| compound | space group | system | method | remark | result | observed |
|---|---|---|---|---|---|---|
| Hf0.5Zr0.5O2:Sn (18.8 cat%) in the monoclinic P21/c phase | - | stress-free, Hf13Zr13Sn6O64 SQS supercell, one configuration | r2SCAN+rVV10 | - | effective coordination number of tin 6.1; average bond distance of Sn to its bonded neighbors 2.093 angstrom; effective coordination number of hafnium 6.6; average bond distance of Hf to its bonded neighbors 2.123 angstrom; effective coordination number of zirconium 6.6; average bond distance of Zr to its bonded neighbors 2.135 angstrom | - |
| AbA AbA-stacked WS2 bilayer at 0° twist | - | 8 GPa out-of-plane compression, bottom-to-top site notation, anions capitalized | LDA | not checked against measurements | enthalpy relative to AbA BcB stacking 334.53 meV per unit cell; vertical separation between the closest atomic planes of neighboring layers 3.095 angstrom | - |
| CH3NCH2* → CH2NCH2* + H* step on the Ni-terminated δ-Ni2Si(100) slab (axes b < a < c) | - | - | r2SCAN+rVV10//rev-vdW-DF2 | the same calculation in rev-vdW-DF2 missed its lab check | forward activation barrier from the adsorbed reactant 0.66 eV; apparent activation energy relative to the gas-phase reactant -1.01 eV | - |
| the aqueous cleavage of the Ge-Ge bond of GeHF2-GeH3 (a cluster model of germanium) by HF | - | 3 further explicit waters, etchant at 1 mol/L, associative path | ωB97M-V/SMD//B3LYP-D4 | this method missed its lab check; the vibrations don't confirm a saddle | G(TS2) − G(separated reactants) for the Ge–Ge bond-breaking step at 25 °C 161.4 kJ mol⁻¹ | - |
| clean Ru(0001) surface | - | C atom (bonded to 2 H and 2 C) of intact adsorbed EtCOOH, coverage = 0.99/nm2 | r2SCAN ΔSCF on r2SCAN+rVV10 geometries | not checked against measurements | initial-state part of the C 1s shift (relative to C bonded to 2 H and 2 C in gaseous EtCOOH, after adding the adsorbate-free surface's work function) 1.18 eV | - |
| a-InGaZnO (In:Ga:Zn = 5:1:6) | - | 36 Zn atoms, quenched sample no. 4, free of defects | HSE06 on r2SCAN geometries | such values missed their lab check; a learned potential made the glass | average magnitude of the ⁶⁷Zn quadrupole coupling constant C_Q over all Zn atoms 20.6 MHz; average magnitude of C_Q(⁶⁷Zn) for the 28 Zn atoms bonded to 4 O 21.1 MHz; average magnitude of C_Q(⁶⁷Zn) for the 8 Zn atoms bonded to 5 O 19.0 MHz | - |
| B-Ta2O5 | C2/c | Ag interstitial (Ag_{i}), Δμ_i = 0 for all elements, relative to the elemental phases | HSE06 | a lower state may be missing; an unsure finite-size correction; not checked against measurements | charge-state +5 formation energy (E_F at the VB maximum) -3.89 eV | - |
| rhombohedral LaAlO3 | R-3c | interstitial B, in the lowest form on its migration path | HSE06 | rough, as the host's stress is far from linear; a rival form or path lies close; depends on the cell's size; not checked against measurements | lowest eigenvalue of the elastic dipole tensor in charge state +3, with the Fermi level at the VBM (positive for lattice expansion) 6.4 eV; middle of the three eigenvalues of the elastic dipole P, charge state q = +3, Fermi level pinned at the VBM, P > 0 for expansion 15.1 eV; maximum eigenvalue of the elastic dipole tensor P_ij for q = +3 and E_F = E_VBM (positive = expansive) 38.2 eV | - |
| neutral Pd atom interacting with a neutral Te atom in vacuum | - | lowest electronic state found, classical scattering, repulsive part of the potential, vs. center-of-mass energy | scalar-relativistic LDA | not checked against measurements | momentum transfer cross-section σ_mt at a collision energy of 100 eV 5.27 Å²; momentum transfer cross-section σ_mt at a collision energy of 300 eV 3.49 Å²; momentum transfer cross-section σ_mt at a collision energy of 1000 eV 1.97 Å²; momentum transfer cross-section σ_mt at a collision energy of 3000 eV 1.08 Å² | - |
| vanadium silicide (VSi2) | P6222 | (10-13) face, outer planes as cut: V2/Si/Si2/V at depths of 0.0/0.3/0.6/0.9 Å | r2SCAN+rVV10//rev-vdW-DF2 | not checked against measurements | E_vac − E_F 4.00 eV | VSi2 (P6222): work function 3.2 eV (298 K) |
| H–Si(100)(2×1) with one Si–H bond per dimer atom | - | C atom (in C5H6F3O2; bonded to H, O and 2 C) of reacted trifluoroacetylacetone (enol) (turned into C5H6F3O2 (with H from the slab, on Si)), coverage = 0.85/nm2 | PBEsol ΔSCF on r2SCAN+rVV10 geometries | its lab check passed, but had no case like this; other products may be lower | C 1s XPS peak position on a binding-energy scale zeroed at the adsorbate-free surface's vacuum level and calibrated with one measured line 291.65 eV | - |
| dissociative ionization of gas-phase CrOF by electron impact to give CrO⁺ + F + 2e⁻ | - | - | CCSD(T)//ωB97X-D3(BJ) | not checked against measurements; some of this molecule's thresholds have a large triples correction; spin-contaminated | minimum energy thermochemically required for the reaction at 0 K 13.95 eV | - |
| a-InGaZnO (In:Ga:Zn = 2:1:2) | - | In atom (neighbours O at 2.00, 2.05, 2.13 and 2.18 Å; nearest metal Zn at 3.15 Å; 2.49 Å from the defect) at an O vacancy (charge +1; the missing O was bonded to 1 In and 3 Zn; nearest metals Zn at 1.5 Å, Zn at 2.1 Å, In at 2.5 Å, Zn at 3.5 Å and Ga at 3.6 Å) | r²SCAN | not checked against measurements; a learned potential made the glass; it may ionize in a larger cell; this method's Ga and In couplings were 30 to 70% too small in two measured radicals; the isotropic part lacks core polarization; this form is never the stable one in HSE06 | Fermi contact term for ¹¹⁵In 349 MHz; principal ¹¹⁵In hyperfine coupling constant of least magnitude 329 MHz; ¹¹⁵In hyperfine interaction along the principal axis of second-strongest coupling 334 MHz; largest-magnitude principal value of the ¹¹⁵In hyperfine tensor 384 MHz | - |
| homogeneous gas-phase ligand metathesis Al(CH3)2Cl + SiH3N(CH3)2 → Al(N(CH3)2)(CH3)Cl + SiH3CH3 | - | - | transition-state theory with Eckart tunneling on PBE0-D3(BJ)//ωB97X-D3(BJ) | not checked against measurements; overstated, as the saddle lies below the reactants | log10(k_∞/cm³ molecule⁻¹ s⁻¹) at 100 °C -17.1; log10(k_∞/cm³ molecule⁻¹ s⁻¹) at 200 °C -17.0; log10(k_∞/cm³ molecule⁻¹ s⁻¹) at 300 °C -16.9; log10(k_∞/cm³ molecule⁻¹ s⁻¹) at 400 °C -16.8 | - |
| In2O3 (Ia-3) with Hf on 3.12% of the In sites (9.5×10²⁰ cm⁻³) | - | periodic array of neutral dopants, site beside 6 O, at the undoped r2SCAN lattice, site symmetry 2, no spin-orbit coupling | HSE06 on r2SCAN geometries | not checked against measurements; another form is close in energy, and other methods may prefer it | folding-corrected band slope dE/dk at the Fermi surface relative to the undoped band's 0.99; spectral weight retained by the unfolded band at E_F 98 %; hafnium admixture in the band at the Fermi energy 0.6 %; projected weight of the undoped band on the atom to be replaced, at the Fermi surface 1.6 % | - |
| Mo(NH2)(HF)F2/β-Mo2N(001) (mixed Mo/N termination) | - | - | rev-vdW-DF2 | some starts fell apart, so it may be short-lived | maximum N-H bond length within the adsorbate 1.03 angstrom | - |
| zirconium nickel silicide (ZrNi2Si2) | I4/mmm | DFT-r2SCAN optimised crystal structure | PBEsol + Boltzmann transport with a constant mean free path | the same calculation in r2SCAN missed its lab check | n_H(295 K) from the magnitude of the mean Hall coefficient 8.73 ×10²² cm⁻³; Hall mobility per nm of mean free path at 295 K 0.742 cm² V⁻¹ s⁻¹ | - |
| zinc oxide (ZnO) | - | defect pair of a Sn-on-Zn substitution and a Zn-site vacancy (SnZn–VZn), charge +2, spin 1, about Cs symmetry, nucleus: Zn with 4 O at 1.94 to 2.01 Å, 2.01 Å from the atom with the most spin, mean of 2 alike | DD-PBE0 on HSE06 geometries | the isotropic part lacks core polarization | isotropic hyperfine coupling constant of ⁶⁷Zn -10.0 MHz; b(⁶⁷Zn) (hyperfine convention A∥ = a + 2b) -1.01 MHz | - |
| a-InGaZnO (In:Ga:Zn = 3:1:1) | - | Zn atom (bonded to 4 O; 3.60 Å from the defect) at an O vacancy (charge 0; the missing O was bonded to 3 In; nearest metals In at 1.7 Å, In at 1.8 Å, In at 2.2 Å, In at 3.2 Å and Ga at 3.6 Å) | LAK on r2SCAN geometries | such values missed their lab check; a learned potential made the glass | C_Q(⁶⁷Zn) 23.0 MHz | - |
| initially bare Ni(111), after adsorbing 1.6 H per nm² | - | 0.62 nm² cell | r2SCAN+rVV10 | from a provisional projection | initial mean ICOHP of intact Ni–Ni backbonds, surface Ni later bonded to 1 added H -1.09 eV; final-state average ICOHP of the unbroken back bonds to Ni of surface Ni atoms having 1 added H neighbors -1.01 eV | - |
| amorphous In-Ga mixed oxide with a molar In-to-Ga ratio of 1:5 | - | In atom (bonded to 6 O; 2.57 Å from the defect) at interstitial H (charge +1; as a hydroxyl; nearest metals In at 2.4 Å, Ga at 2.5 Å, In at 2.6 Å, Ga at 3.0 Å and Ga at 3.4 Å) | r²SCAN | not checked against measurements; a learned potential made the glass; without the cell's charged background, about 0.2 eV higher per unit of positive charge; with the core hole its sign may differ | initial-state In 1s core-level binding energy shift relative to the In average in the defect-free film 0.20 eV; In 1s binding energy shift in the initial-state approximation, relative to the same atom without the defect 0.25 eV | - |
| thermal ALD of WSi2 on Si-terminated tetragonal WSi2(112) from WCl6, then SiH3Cl | - | doses: 10 Pa for 2 s then 100 Pa for 10 s, with 5 s purges | a mean-field microkinetic model on rev-vdW-DF2 (worse than guessing on published processes) | this model missed its lab check; some by-products' volatility is assumed; whether it grows is reversed if a metal atom can join or leave the film with one halogen; saturation is unsure, as dense layers rebuild the surface; rests on which adsorbates are assumed to crowd each other; the precursor may go on decomposing, so the real window may end far lower; the film may be impure; by-products leave only because the model's crowding weakens their binding; a dose's limit may be the assumed depth at some temperatures | ALD window lower temperature limit, 50–400 °C scan 300 °C; maximum ALD window temperature in a 50–400 °C scan 400 °C | - |
| amorphous InGaZnO4 cooled from the melt at 270 K/ps | - | Ga atom (with a share of the trapped electrons; neighbours O at 1.90, 1.95 and 1.97 Å; nearest metal In at 2.76 Å; 1.08 Å from the defect) at an O vacancy (charge 0; the missing O was bonded to 2 In and 1 Ga; nearest metals Ga at 1.1 Å, In at 2.0 Å, In at 3.0 Å, Zn at 3.2 Å and In at 3.6 Å) | LAK ΔSCF on r2SCAN geometries | not checked against measurements; a learned potential made the glass; includes a lasting rearrangement of the glass | XPS chemical shift ΔE_b of the Ga 2p level relative to its mean in the defect-free film -0.61 eV | - |
| the gas-phase dissociative ionization e⁻ + BN → N + B⁺ + 2 e⁻ | - | parent molecule: boron mononitride | PBE0-D3(BJ)//ωB97X-D3(BJ) | not checked against measurements | minimum energy thermochemically required for the reaction at 0 K 13.36 eV | - |
| yttrium copper silicide (YCu2Si2) | I4/mmm | - | r2SCAN with spin–orbit coupling + Boltzmann transport | the same calculation in r2SCAN missed its lab check | electron-phonon resistivity at 673 K along [100] 24.3 μΩ cm; phonon-limited electrical resistivity along c at 673 K 24.0 μΩ cm; direction-averaged phonon-limited resistivity at 673 K 24.2 μΩ cm | - |
| the gas-phase dissociative ionization e⁻ + Mo(CO)2(PH3) → Mo(CO)(PH3)⁺ + CO + 2 e⁻ | - | - | PBE0-D3(BJ)//ωB97X-D3(BJ) | not checked against measurements | minimum energy thermochemically required for the reaction at 0 K 8.57 eV | - |
| the gas-phase dissociative electron attachment e⁻ + LaF2 → LaF + F⁻ | - | - | PBE0-D3(BJ)//ωB97X-D3(BJ) | not checked against measurements | minimum energy thermochemically required for the reaction at 0 K 3.31 eV | - |
| α-PbO2-type TiO2 with 1 Be and 2 Sb both substituting for Ti per 8 formula units | - | lowest-energy config. found, stress σ = 0, s.g. P1 | r2SCAN+rVV10 | not checked against measurements; the α-PbO2-type cell is partly reconstructed; the α-PbO2-type cell's phonons weren't tested | average length of the bonds to antimony 1.980 angstrom; Sb effective coordination number 6; average length of the bonds to titanium 1.927 angstrom; Ti effective coordination number 5.2; average length of the bonds to beryllium 1.656 angstrom; Be effective coordination number 3.6 | - |
| the reaction BHOH* → BOH* + H* on Mo(111) | - | - | optB88-vdW//rev-vdW-DF2 | not checked against measurements | ΔE_r (each adsorbed species calculated separately) -0.03 eV | - |
| rutile GeO2 | - | stress-free, space group P42/mnm, the ideal rutile cell's axes a ≤ b | PBEsol on r2SCAN+rVV10 geometries | this method missed its lab check | optical dielectric constant along the a axis 4.24; ε_∞ along b 4.24; ε_∞ (E ∥ c) 4.55 | - |
| gas-phase reaction CdBr2 → CdBr + Br | - | - | r2SCAN-D4//PBE0-D3(BJ) | - | enthalpy of bond dissociation at 298 K 331.0 kJ mol⁻¹ | - |
| a-Si:H supercell of composition H12Si108 (hydrogen atomic fraction 10%) | - | reaction Si-Si + H2 → Si-H + H-Si of one molecule with one Si-Si bond, at one 2.34 Å bond picked for a low transition state, with the attacked Si bonded to 4 Si, and the leaving Si to 4 Si at angles of 93°, 104° and 139° to the bond, with the molecule beside it, before it reacts | r2SCAN+rVV10 | a learned potential made the glass | separation between the attacked Si and the departing Si 2.34 angstrom; d(Si–H) between the attacked atom and the attacking atom from the molecule 3.10 angstrom; r(attacking H···transferred H) 0.76 angstrom; leaving Si–transferred H separation 3.19 angstrom | - |